Calculated properties

## Ti2ZrMoC4 (R3m)
PBEsol results
remark: without LO-TO splitting
highest zone-center phonon frequency: 706 cm⁻¹

## Co2ZrSi2 (I4/mmm), Mg substituting for Co, 1 in 10
r2SCAN+rVV10 results
density of states within about 0.4 eV of the Fermi level: 0.515 states/eV per atom

## Ti2Nb3N5 (C2/m), (001) face, 9.7 Å film
HSE06 results
remark: doubtful: it includes the strain energy of another functional's geometry
surface energy: 1.9 J/m²

## Mg4ZnSTe4 (P1)
HSE06 results
volume: 30 Å³ per atom

## BeZnS2 (Cm), (11-20) surface, 7.2 Å film
WC results
remark: doubtful: it includes the strain energy of another functional's geometry
surface energy: 0.7 J/m²

## Pb3SnS4 (Pm), neutral S vacancy defect (site 4 of 4), 32-atom cell, from the pure elements
rVV10 results
formation energy: 2.2 eV

## Bi2Se2Te (R3m), two-dimensional structure, 1 layer
TASK results
remark: doubtful
electron affinity: 3.9 eV

## MnPt7Si2 (I4/mmm), (100) face, 5.9 Å film
r²SCAN results
remark: not the ground state
surface energy: 1.9 J/m²

## Ca5Ir3S6O6 (P-62m)
HSE06 results
spin polarisation near the Fermi level: -35.04 %
largest spin moment on one atom: 0.524 μB

## cobalt monogermanide (Pnma), (100) face, 10.7 Å film
r²SCAN results
remark: doubtful: the cells may be in different spin or electronic states, so their differences needn't come from the stated change
net magnetic moment: 0.6 μB per atom

## Hf2ZrN (Pnna)
PET-MAD-S 1.6 (machine-learned potential) results
lowest optical phonon at the zone centre (negative if imaginary): 61.55 cm⁻¹

## RuIr3 (P4/mmm), Au on the Ir site (next to 8 Ir and 4 Ru), 1 in 24
HSE06 results
substitution energy: 1.6 eV

## Ti2Mo3 (C2/m), (100) face, 12.7 Å film
EAM (force field) results
surface energy: 1.7 J/m²

## CaMg2S3 (P-3m1)
PBEsol results
remark: without LO-TO splitting
highest zone-center phonon frequency: 365 cm⁻¹

## SmSF (P4/nmm), (100) surface, 7.7 Å film
PBEsol results
net magnetic moment: 1.7 μB per atom

## In4SiGeO2 (C2)
OFR2 results
remark: doubtful: the average over energy may be far from the value at the Fermi level itself, and can even change the other way
density of states within about 0.4 eV of the Fermi level: 0.142 states/eV per atom